First-principles data

1. SnIn3Au2Ni2 in Pmm2: r2SCAN meta-GGA density of electronic states g(E) within roughly 0.2 eV on either side of the Fermi level 0.395 states/eV per atom